| Compound | Case | Theory | Remark | Adsorption energy before reaction (negative if bound) [eV] | Reaction energy (from the separated reactants to the separated products) [eV] | Reaction energy (from the separated reactants to the separated products, at the best site found) [eV] | Reaction energy (from the separated reactants to the adsorbed products, before desorption) [eV] | Desorption energy of the gaseous product [eV] |
|---|---|---|---|---|---|---|---|---|
| low-cristobalite SiO₂(101) carrying 4.9 single (Q³) SiOH groups per 100 Å² | reaction O-SiH3* + glycol → O-SiH2(OCH2CH2OH)* + H2 (co-reactant's ligand exchange; following O-H* + SiH3(NiPr2) → O-SiH3* + HNiPr2; the grafted Si is bonded to one O of the surface), 1.63 nm² cell | rev-vdW-DF2//r2SCAN+rVV10 | not checked against measurements | -0.98 | -1.45 | -1.57 | -1.50 | 0.05 |